WC gives monoclinic CaC2 in No. 15 (lattice parameters set to SrC2 values) a computed minimum direct band gap of 2.915 eV.
DFT-PBEsol predicts that tetragonal MgGeN2 in No. 122 (remark: without LO-TO splitting) has a highest-frequency Γ mode without LO–TO splitting of 737 cm^-1.
DFT-PBEsol predicts that cubic SiAsN in No. 198 has an electron effective mass m* of 0.27 m0.
DFT-HSE06 gives monoclinic V3Co2Ir in No. 12 a density of states N(E) averaged over approximately EF ± 0.2 eV of 0.770 states/eV per atom.
PET-OMAD-S (machine-learned potential) predicts that monoclinic Ga2AlB3N2P4 in No. 8 ((001) biaxial strain, ε = -0.75%) has a cell volume per atom of 12.9 Å³/atom.
DFT-HSE06 gives orthorhombic Sr4SSe3 in No. 65 (lattice parameters set to Ba4SSe3 values) a computed minimum direct band gap of 3.212 eV.
DFT-r2SCAN gives orthorhombic TiNiGe in No. 62 (+2% strain applied along the [010] axis) a computed energy gap of 0.00 eV.
r2SCAN+D3(BJ) predicts that trigonal Al4SeS3Cl4 in No. 156 has a ΔEf of -1.49 eV atom⁻¹.
DFT-HSE06 gives rhombohedral RbCd4P2As in No. 166 a computed minimum direct band gap of 0.488 eV.
DFT-HSE06 gives tetragonal BaAuSi2Ge in No. 107 a bulk modulus B of 73 GPa.
DFT-r2SCAN predicts that orthorhombic OsCu5 in No. 65 (lattice parameters set to OsPt5 values) has an avg. NN distance rNN of 2.675 angstrom and a Cu-site bond length averaged over the 12 nearest neighbours of 2.787 angstrom.
DFT-r2SCAN gives trigonal AgSnGaF6 in No. 143 ((0001) biaxial strain, ε = +3%) a cell length a of 5.760 angstrom, a theoretical density of 5.334 g/cm^3, a minimum distance from Ag to its nearest neighbors of 2.504 angstrom and a lattice strain Δd/d0 of the (0001) planes of -2.315 %.
DFT-PBEsol gives In4Bi in P-3m1 (-0.8% uniaxial strain along [1-100]) (remark: without LO-TO splitting) a highest-frequency Γ mode without LO–TO splitting of 117 cm^-1.
r2SCAN0 gives tetragonal Mg2ZnN2 in No. 139 ((100) biaxial strain, ε = -1.2%) a computed minimum direct band gap of 2.280 eV.
DFT-PBEsol gives cubic IrRhAgGa in No. 216 a lowest q = 0 optical phonon frequency ν_opt (minus sign if imaginary) of 128.7 cm^-1.
HSE06+BSE gives trigonal CsInW2O8 in No. 164 ((10-10) biaxial strain, ε = -2%) a binding energy of the lowest Q = 0 exciton of 2.275 eV, an energy of the first bright exciton of 4.610 eV and a refractive index at 589 nm including excitonic effects of 1.778.